Hf3Rh3Si2Ge (space group No. 174) by r²SCAN (remark: doubtful: the cell and its end members may not have kept one structure) => mixing energy relative to HfRhGe and HfRhSi in the P-62m structure -9.012 meV/atom